First-principles data

Task: estimate the harmonic phonons in HSE06 (as a correction to r²SCAN's) result for monoclinic Li$_{2}$TiO$_{3}$ (space group C2/m) (element: Li).
Answer: one-dimensional root-mean-square displacement of lithium at 0 K (HSE06) 0.0913 Å and one-dimensional root-mean-square displacement of lithium at 298 K (HSE06) 0.129 Å